Simulation summary

zinc-blende BP(110) (space group F-43m, No. 216), 6.4 Å thick film / GGA-PBE / surface energy per unit area 1.93 J m-2
FeB-type TiSi (space group Pnma, No. 62) / PET-OMAD-S (machine-learned potential) / V/N 14.5 Å³ per atom
AlGaSe2, sheet / GGA-PBE (remark: doubtful) / conduction band minimum below the vacuum level 3.60 eV
SiGeN2O (space group P21) / HSE06 hybrid DFT / calculated band gap E_g 5.69 eV